First-principles data

corundum (aluminum(III) oxide), oxygen vacancies, charge state q = 0 by DFT (PBEsol) (remark: a lower structure may have been missed; this charge state may not be the stable one) → vacancy–Al distance (2 nearest Al atoms) 1.76 Å, Al–vacancy separation for the 3rd to 4th closest Al atoms 1.99 Å